Formula, Space group, System, Method, Remark, Work function [eV], experiment
orthorhombic ScPdSi(001) surface, Pnma, 3.7 Å slab, r2SCAN+SOC, -, 3.29, -
rhombohedral Ru(112̄0) surface, R3̄m, 5.4 Å slab, hybrid DFT (HSE06), -, 4.53, "Ru (hexagonal close packed, P63/mmc): work function 4.71 eV"
tetragonal BaCu₂Sb₂(100) surface, P4/nmm, 6.9 Å slab, DFT-LDA, -, 4.09, -
Au8Cu, I4/mmm, "(001) surface, 3.9 Å film", DFT (r2SCAN), -, 5.15, -
tetragonal BaAu₂GaGe(100) surface, P4/nmm, 6.9 Å slab, DFT (r2SCAN), -, 3.45, -
trigonal ZrNbCGe(112̄0) surface, P3̄m1, 8.1 Å slab, r2SCAN+rVV10, -, 3.65, -
trigonal ZrNiAuAl(101̄0) surface, P3̄m1, 7.4 Å slab, WC, -, 3.76, -
orthorhombic NbW₄Mo(100) surface, Cmm2, 9.5 Å slab, r2SCAN+SOC, -, 4.07, -
tetragonal HfFeNiSi₂(100) surface, I4̄m2, 5.5 Å slab, DFT (r2SCAN), doubtful, 4.64, -
monoclinic VPt₂S₄Te₂, C2/m, "freestanding sheet, layer number N = 1", MS0, "doubtful: the cells may differ in a second way, such as a distortion that only some of them made, so their differences needn't come from the stated change", 5.15, -
MgHfIr2, Fm-3m, "(110) surface, 8.9 Å film", DFT (PBEsol), -, 4.46, -
tetragonal Hf₃RuZn₂(110) surface, P4/mmm, 4.6 Å slab, DFT (r2SCAN), -, 4.20, -
trigonal Sc₂CuGa₃(112̄0) surface, P3m1, 8.4 Å slab, hybrid DFT (HSE06), -, 4.24, -
tetragonal GeTe₂(110) surface, I4̄2d, 16.4 Å slab, DFT-LDA, doubtful, 5.05, -
cubic Nb₄InTe₄Se₄(001) surface, F4̄3m, 16.5 Å slab, DFT (r2SCAN), -, 5.10, -
monoclinic Au₃GaSn(010) surface, P2₁/m, 6.3 Å slab, WC, -, 4.48, -
L12 PtCu₃(111) surface, -, 10.6 Å slab, DFT (r2SCAN), -, 5.02, -
orthorhombic Ta₃MoSi₂(110) surface, Fmm2, 4.3 Å slab, vdW-DF3-opt2, doubtful, 4.23, -
orthorhombic K₂Pd₃Te₄(110) surface, Fmmm, 11.4 Å slab, DFT (PBEsol), doubtful, 4.24, -
Mg2Y2Cu, Ibam, "(110) surface, 11.5 Å film", r2SCAN-L, -, 3.35, -
PtSeTe, P21/m, "(010) surface, 3.9 Å film", AM05, -, 4.25, -
La₂Pd₆P, -, "slab model of the (0001) surface, slab thickness of about 11 Å, indexed in the ordered cell, Pd atoms nearest the surface replaced with Pt", DFT (PBEsol), -, 4.49, -
rhombohedral TiNbC(112̄0) surface, R3m, 4.6 Å slab, AM05, doubtful, 2.79, -
orthorhombic LaIrIn₄(001) surface, Pmma, 22.3 Å slab, SOGGA, -, 3.30, -